Compound  Space group  Method  ΔE_f [eV per atom]  expt.
CrO6Y2  C2/c  r2SCAN  -3.01  -
Ba4OBr6  P63mc  r2SCAN+rVV10  -2.68  -
H4MgSr  Cmc21  r2SCAN  -0.49  -
marcasite LiO2  Pnnm  r2SCAN  -0.99  -
Nb12WO33  C2  r2SCAN  -2.84  -
LaO3Y  C2  r2SCAN  -3.75  -
LiNbO2  R3m  r2SCAN  -2.58  -
antarcticite (CaCl2·6H2O)  -  r2SCAN+rVV10  -1.34  formation enthalpy -1.288 eV/atom (298 K)